Calculated properties

## La2TiIr4Ge3 in P-4m2
DFT (r2SCAN) results
absorption cross section per unit volume of a small sphere in water from 400 to 700 nm: 11 μm²/μm³
absorption cross section per unit volume of a small sphere in water from 700 to 1350 nm: 5.8 μm²/μm³

## tetragonal FeNiTa4 in I422
DFT (r2SCAN) results
absorption cross section per unit volume of a small sphere in water from 400 to 700 nm: 11 μm²/μm³
absorption cross section per unit volume of a small sphere in water from 700 to 1350 nm: 3.8 μm²/μm³

## hexagonal AuSb3Ti5 in P63/mcm
DFT (r2SCAN) results
absorption cross section per unit volume of a small sphere in water from 400 to 700 nm: 16 μm²/μm³
absorption cross section per unit volume of a small sphere in water from 700 to 1350 nm: 5.6 μm²/μm³

## SrNiIn in C2/m
DFT (r2SCAN) results
absorption cross section per unit volume of a small sphere in water from 400 to 700 nm: 25 μm²/μm³
absorption cross section per unit volume of a small sphere in water from 700 to 1350 nm: 6.0 μm²/μm³

## hexagonal GaLaSi in P63/mmc
DFT (r2SCAN) results
absorption cross section per unit volume of a small sphere in water from 400 to 700 nm: 18 μm²/μm³
absorption cross section per unit volume of a small sphere in water from 700 to 1350 nm: 5.1 μm²/μm³

## Zr6Zn23B in Fm-3m
DFT (r2SCAN) results
absorption cross section per unit volume of a small sphere in water from 400 to 700 nm: 12 μm²/μm³
absorption cross section per unit volume of a small sphere in water from 700 to 1350 nm: 3.7 μm²/μm³

## orthorhombic MgRuSi2 in Cmcm
DFT (r2SCAN) results
absorption cross section per unit volume of a small sphere in water from 400 to 700 nm: 8.5 μm²/μm³
absorption cross section per unit volume of a small sphere in water from 700 to 1350 nm: 5.0 μm²/μm³

## tetragonal BaMg2Si2 in I4/mmm
DFT (r2SCAN) results
absorption cross section per unit volume of a small sphere in water from 400 to 700 nm: 10 μm²/μm³
absorption cross section per unit volume of a small sphere in water from 700 to 1350 nm: 3.1 μm²/μm³

## Sc8PSe3S3 in R-3m
DFT (r2SCAN) results
absorption cross section per unit volume of a small sphere in water from 400 to 700 nm: 31 μm²/μm³
absorption cross section per unit volume of a small sphere in water from 700 to 1350 nm: 8.5 μm²/μm³

## cubic Ni6Zn2Zr3 in Im-3m
DFT (r2SCAN) results
absorption cross section per unit volume of a small sphere in water from 400 to 700 nm: 14 μm²/μm³
absorption cross section per unit volume of a small sphere in water from 700 to 1350 nm: 3.7 μm²/μm³

## hexagonal CaIn9Ir2 in P6/mmm
DFT (r2SCAN) results
absorption cross section per unit volume of a small sphere in water from 400 to 700 nm: 11 μm²/μm³
absorption cross section per unit volume of a small sphere in water from 700 to 1350 nm: 2.8 μm²/μm³

## orthorhombic Ge3Pt2W in Pmc21
DFT (r2SCAN) results
absorption cross section per unit volume of a small sphere in water from 400 to 700 nm: 9.6 μm²/μm³
absorption cross section per unit volume of a small sphere in water from 700 to 1350 nm: 3.7 μm²/μm³

## rhombohedral Al2CaGe2Li2 in R-3m
DFT (r2SCAN) results
absorption cross section per unit volume of a small sphere in water from 400 to 700 nm: 7.1 μm²/μm³
absorption cross section per unit volume of a small sphere in water from 700 to 1350 nm: 2.3 μm²/μm³

## cubic GaNb6Ta in Pm-3
DFT (r2SCAN) results
absorption cross section per unit volume of a small sphere in water from 400 to 700 nm: 12 μm²/μm³
absorption cross section per unit volume of a small sphere in water from 700 to 1350 nm: 3.2 μm²/μm³

## MgRhSi3 in Imm2
DFT (r2SCAN) results
absorption cross section per unit volume of a small sphere in water from 400 to 700 nm: 12 μm²/μm³
absorption cross section per unit volume of a small sphere in water from 700 to 1350 nm: 3.7 μm²/μm³

## tetragonal Au2MgPd in P4/mmm
DFT (r2SCAN) results
absorption cross section per unit volume of a small sphere in water from 400 to 700 nm: 20 μm²/μm³
absorption cross section per unit volume of a small sphere in water from 700 to 1350 nm: 3.9 μm²/μm³